Calculated properties

1. the gas-phase reaction [SnH2]2 → 2 SnH2: ωB97M-V//PBE0-D3(BJ) (remark: not checked against measurements) dissociation enthalpy at 298 K 148.2 kJ/mol, Gibbs energy of reaction at 298 K and 1 bar 104 kJ/mol, Gibbs energy of reaction at 500 K and 1 bar 73 kJ/mol, Gibbs energy of reaction at 700 K and 1 bar 44 kJ/mol
2. hydroxylated α-Al2O3(0001) surface with 15.3 bridging OH groups per nm², Al atom (in C4H10Al; bonded to 2 C, and to 2 O of the surface) of the adsorbed product of the step O-H* + AlEt3 → O-AlEt2* + C2H6, adsorbed at a surface density of 0.73 × 10¹⁴ per cm²: HSE06 ΔSCF on r2SCAN+rVV10 geometries (remark: not checked against measurements; the product may have lower forms) core-level Al 2p3/2 binding-energy shift (relative to Al bonded to 3 C in gaseous AlEt3) -1.90 eV
3. diamond-cubic Ge, O–O complex (O_{i}–O_{i}), at the measured lattice, charge 0, atom: Ge with 2 O at 1.79 Å and 2 Ge at 2.40 Å, 1.8 Å from the defect: r2SCAN ΔSCF (remark: such values missed their lab check; one k-point can split like atoms by about 0.3 eV; it made Ge-O's shifts about four times too small; r2SCAN's shift here is over 25% off that measured for like bonds) core-level Ge 2p binding-energy shift (relative to the perfect crystal) 0.46 eV
4. (Li, In)-codoped ZnO in the rocksalt structure (8.33% and 8.33% of cation sites, respectively), unstressed, disorder represented by a single Zn40Li4In4O48 quasirandom cell: HSE06 on r2SCAN+rVV10 geometries (remark: the same calculation in r2SCAN+rVV10 missed its lab check) energy relative to the wurtzite phase 168.6 meV per formula unit
5. a-In-Ga-O (cation ratio In:Ga = 2:1), O atom (bonded to 2 In and 1 Ga; 3.77 Å from the defect) at interstitial H (charge +1; as a hydroxyl; nearest metals In at 2.5 Å, In at 2.6 Å, Ga at 2.6 Å, In at 2.6 Å and In at 2.7 Å): r²SCAN (remark: not checked against measurements; a learned potential made the glass; without the cell's charged background, about 0.2 eV higher per unit of positive charge; with the core hole its sign may differ) initial-state O 1s binding-energy shift (relative to its element's mean in the defect-free film) -0.09 eV, initial-state O 1s binding-energy shift (relative to the same atom without the defect) 0.28 eV
6. amorphous InGaZnO4, O atom (bonded to 1 In and 2 Zn; 3.81 Å from the defect) at an O vacancy holding one H (charge -1; as H on metal; the missing O was bonded to 2 Ga and 1 Zn; nearest metals Zn at 1.6 Å, Ga at 1.8 Å, Ga at 1.9 Å, Zn at 3.2 Å and In at 3.3 Å): LAK on r2SCAN geometries (remark: such values missed their lab check; a learned potential made the glass; it may ionize in a larger cell; metals trap two of the electrons, and in HSE06 such forms are almost never as stable as charge +1) quadrupole coupling C_Q of ¹⁷O 2.38 MHz
7. isolated Al_ad on Cu(111) (biaxial tension, ε = 1.5%): RPBE (remark: the same calculation in r2SCAN+rVV10 missed its lab check on metal adatoms) adsorption energy from the free atom (negative if bound) -2.643 eV
8. Co interstitial in a-Si3N4, cell average, taking the minimum-energy configuration from each cell: PBEsol on r2SCAN geometries (remark: not checked against measurements; a learned potential made the glass; the guest binds to a flaw of the glass in some cells; charge or spin leaves the guest in some cells; an electronic state is unsure; this method may prefer other sites; inside a band) transition level above valence band (+3/+2) -0.60 eV
9. reaction 5/2 [Al(CH3)2Cl]2(g) + 1/2 [RhCl3]2(g) + 3 H2(g) → RhAl(s) + 4 Al(CH3)Cl2(g) + 6 CH4(g): CCSD(T) with measured sublimation enthalpies and rev-vdW-DF2's formation energy of the solid reaction enthalpy at 298 K -7.82 eV
10. pristine Ru(0001), reaction MoCl5 → MoCl4* + Cl* at a full inhibitor layer of (dimethylamino)trimethylsilane (bound by SiMe3(NMe2) → SiC5H14N* + ½ H2; 1.9 per nm²), less one molecule per cell,, surface cell area 1.57 nm², p = 10 Pa: transition-state theory on rev-vdW-DF2//r2SCAN+rVV10 (remark: not checked against measurements; its electronic state is in doubt; other bonds change too; the product can fall back, so it assumes a further step that takes 1 s; with estimated vibrations) log10 of the net rate per site in s⁻¹, ignoring competing reactions (250 °C) 1.9, log10 of the net rate per site in s⁻¹, ignoring competing reactions (400 °C) 1.6, log10 of the net rate per site in s⁻¹, ignoring competing reactions (550 °C) 1.4
11. shorted FeCAP made of (111)-oriented Pca21 Hf0.5Zr0.5O2 and Ru(0001) electrodes, 6 cation planes thick, ordered alloy, hcp Ru strained to fit the film, abrupt single-domain model, polarization counted from cubic fluorite, polarized from bottom to top, with one added O atom in the bottom electrode, one per 45 Å², neutral cell, planes counted from the interface that the polarization points away from: r2SCAN+rVV10 (remark: not checked against measurements) mean cation Bader charge in cation plane 1 2.59 e, mean cation Bader charge in cation plane 2 2.67 e, mean cation Bader charge in cation plane 3 2.67 e, mean cation Bader charge in cation plane 4 2.67 e, mean cation Bader charge in cation plane 5 2.67 e, mean cation Bader charge in cation plane 6 2.52 e
12. an isolated pair of neutral Cr and Re atoms, lowest electronic state found, classical scattering by the repulsive part of the potential, by centre-of-mass energy: scalar-relativistic LDA (remark: not checked against measurements) momentum-transfer cross section (at 100 eV) 3.79 Å², momentum-transfer cross section (at 300 eV) 2.56 Å², momentum-transfer cross section (at 1000 eV) 1.51 Å², momentum-transfer cross section (at 3000 eV) 0.833 Å²
13. aqueous-phase Si-N cleavage by HF + AcOH in Si(NHSiH3)2(OH)-NHSiH3 (SiN cluster model), 3 extra explicit H2O, [preassociated etchant] = 1 M, associative mechanism: ωB97M-V/C-PCM//B3LYP-D4 (remark: this method missed its lab check; the change with temperature is unreliable; ωB97M-V's Si-N barriers are far below those from measured etch rates) log10 of the Eyring rate per bond in s⁻¹ (80 °C, 1 mol/L of preassociated etchant) 4.8
14. amorphous InGaZnO_x (In/Ga/Zn molar ratio 2/1/2), Zn atom (bonded to 4 O; 3.39 Å from the defect) at interstitial H (charge +1; as a hydroxyl; nearest metals In at 2.6 Å, In at 2.7 Å, Zn at 2.7 Å, Zn at 2.8 Å and Zn at 3.0 Å): HSE06 on r2SCAN geometries (remark: such values missed their lab check; a learned potential made the glass) quadrupole coupling C_Q of ⁶⁷Zn 24.9 MHz
15. La interstitial in a-Si2N2O, q = +1, mean over supercells: HSE06 on r2SCAN geometries (remark: not checked against measurements; a learned potential made the glass; the guest binds to a flaw of the glass in some cells; a lower path may be missing) barrier to migrate 10 Å from its lowest site 6.36 eV
16. the gas-phase dissociation Si(NMe2)(OMe)3 → Si(NMe2)(OMe)2 + OCH3: r2SCAN-D4//ωB97X-D3(BJ) (remark: not checked against measurements) bond dissociation energy at 0 K 4.88 eV
17. lanthanum- and molybdenum-doped TiO2 anatase (2 La and 1 Mo in place of titanium in 8 formula units), most favorable arrangement found, P1 symmetry, no external stress, a ≤ b in the ideal anatase frame: GGA-PBEsol (remark: not checked against measurements; the anatase cell is probably only metastable; the anatase cell is partly reconstructed; includes local shifts around the defects) mean polar displacement of Ti along a 0.013 Å, mean polar displacement of Ti along b 0.182 Å, mean polar displacement of Ti along c 0.049 Å
18. fcc Ir(111)/TiN(001)/fcc Ir(111) junction with 6 atomic layers of rock-salt TiN, bottom layer first, near-coincidence cell with 16, 11 and 16 surface unit cells, strain no more than 2.4%, twist angles between neighbouring crystals' close-packed directions θ_1 = 4°, θ_2 = 4°, leads mutually twinned: r²SCAN (remark: this method missed its lab check; an idealized interface) work of adhesion (between the TiN and the upper Ir) 2.33 J/m²
19. orthorhombic NiSi (Pnma, orthorhombic), Sn atom occupying a Ni lattice site (Sn_{Ni}), element-rich limits at μ_i = μ_i(pure element) or where a vacancy formation energy reaches zero, other compounds neglected: r²SCAN (remark: not checked against measurements) solution energy (Ni-rich, Sn from bulk Sn) 4.48 eV, solution energy (Si-rich, Sn from bulk Sn) 3.54 eV
20. CH2N* → CH2* + N* on the Al-terminated θ-CuAl2(001) surface: optB88-vdW//rev-vdW-DF2 (remark: the same calculation in rev-vdW-DF2 missed its lab check) activation barrier from the adsorbed reactant 1.02 eV
21. bare monoclinic HfO2(-111) substrate, ordered monolayer of the alcohol C4H10O (R-OH → RO* + H*, R = butyl, H* on a surface anion): r2SCAN+rVV10 on rev-vdW-DF2 geometries (remark: not checked against measurements; a small difference, which magnifies errors; at one density or more, protons moved, so the layer isn't quite the equation's product) reaction energy per added molecule (on going from 2.29 to 4.58 per nm², negative if favourable) -1.6 eV
22. amorphous In-Ga oxide (In:Ga = 1:5), O atom (bonded to 3 Ga; 2.55 Å from the defect) at interstitial H (charge -1; as a hydroxyl; nearest metals Ga at 2.3 Å, Ga at 2.4 Å, In at 2.6 Å, Ga at 2.8 Å and Ga at 3.0 Å): LAK on r2SCAN geometries (remark: such values missed their lab check; a learned potential made the glass; metals trap two of the electrons, and in HSE06 such forms are almost never as stable as charge +1) quadrupole coupling C_Q of ¹⁷O 4.74 MHz
23. MoOCl3(ads) on Mo3Si(110) with Si termination: detailed balance with unit sticking on rev-vdW-DF2 (remark: this method missed its lab check on binding energies) log10 of the desorption rate constant in s⁻¹ (200 °C) -13.8, log10 of the desorption rate constant in s⁻¹ (300 °C) -8.0, log10 of the desorption rate constant in s⁻¹ (400 °C) -3.9
24. amorphous SiO2 with 4.1 OH per nm², reaction O-[C3H9Si]* + HfCpCl3 → O-Hf(C5H5)Cl2* + [C3H9Si]Cl (HfCpCl3 = trichloro(cyclopentadienyl)hafnium) at a full inhibitor layer of (dimethylamino)trimethylsilane (bound by SiMe3(NMe2) + H* → SiC3H9* + C2H7N; 2.8 per nm²), less one molecule per cell,, 1.45 nm² cell: optB88-vdW//r2SCAN+rVV10 (remark: not checked against measurements; one patch of a glass that a learned potential made; the slab has a lower form) transition-state energy (relative to the separated reactants) 1.03 eV, activation barrier (from the adsorbed state) 2.00 eV, reaction energy (from the separated reactants to the adsorbed products) -0.03 eV, reaction energy (from the separated reactants to the separated products) -0.08 eV
25. CH4 adsorbed on Ir(111) with a precoverage of 7.8 CH3 nm⁻², periodic surface cell of 1.03 square nanometres: rev-vdW-DF2 (remark: this method missed its lab check on clean surfaces) adsorption energy (negative if bound) -0.12 eV, change in adsorption energy from the clean surface (positive if weaker) 0.02 eV
26. surface-bound SiHN(CH3)2 on silicon-terminated C54-TiSi2(111): optB88-vdW//rev-vdW-DF2 (remark: the same calculation in rev-vdW-DF2 missed its lab check) formation energy (against CH4(g), NH3(g), SiH4(g) and H2(g)) 0.81 eV
27. interfacial Ni in the Cu(111)/Ti-TiN(111) coincidence interface (Ti-terminated TiN), 1 solute per 0.66 nm², 4:3 surface unit cell match, twist angle 30°, TiN strain -2.4% and -2.4%: RPBE (remark: the same calculation in r2SCAN missed its lab check; an idealized interface, with no sites tried inside the TiN; the conductor would break within itself first) Rice-Wang change in the work of separation per solute atom (negative if embrittling) (solute on the TiN fracture surface) 0.18 eV
28. gaseous NiO, name: nickel monoxide: r2SCAN-D4//ωB97X-D3(BJ) (remark: the double hybrid and the other functionals disagree) adiabatic ionization energy 9.28 eV
29. gaseous SiCl2(NMe3)⁺, doublet, cation of: dichloro(trimethylamine)silicon: ωB97X-D3(BJ) Hirshfeld charge on the Si atom 0.40 e, Hirshfeld charge on each Cl atom -0.01 e, Hirshfeld charge on the trimethylamine ligand 0.61 e, Hirshfeld spin population on the Si atom 0.67, Hirshfeld spin population on each Cl atom 0.11, Hirshfeld spin population on the trimethylamine ligand 0.1
30. gas-phase reaction BCl3 + NH3 → BCl2(NH2) + HCl: PBE0-D3(BJ) (remark: not checked against measurements) reaction enthalpy at 298 K -52.2 kJ/mol, reaction entropy at 298 K and 1 bar -1 J/(mol K)
31. pristine Mo(110), reaction Hf(NEtMe)4 → Hf(NEtMe)3* + NEtMe* (Hf(NEtMe)4 = tetrakis(ethylmethylamido)hafnium), 1.12 nm² periodic slab model: rev-vdW-DF2//r2SCAN+rVV10 (remark: r2SCAN+rVV10 missed its lab check on barriers; an unconfirmed saddle; crowded by its periodic images) activation barrier (from the adsorbed state) 0.58 eV, transition-state energy (relative to the separated reactants) -2.60 eV
32. single oxygen vacancy flanked by 2 N that substitute for 2 O, near the interface of amorphous Al2O3 on amorphous InGaZnO4, in the amorphous InGaZnO4, 6.4 Å away from interface 1: HSE (remark: one site in one model; includes a wider rearrangement of the stack; an unsure charge correction; this method missed its lab check) transition level above valence band of amorphous InGaZnO4 (+4/+3) 1.52 eV